DFT results

wurtzite GaN in P63mc, Ge_Ga-v_N pair, charge +1, spin 1/2, about C3v symmetry, nucleus: Ga with 4 N at 1.94 to 1.97 Å, 3.18 Å from the atom with the most spin, mean of 6 alike by HSE (remark: the isotropic part lacks core polarization) → principal ⁶⁹Ga hyperfine value (smallest in size) -8.35 MHz, principal ⁶⁹Ga hyperfine value (middle in size) -9.02 MHz, principal ⁶⁹Ga hyperfine value (largest in size) -9.83 MHz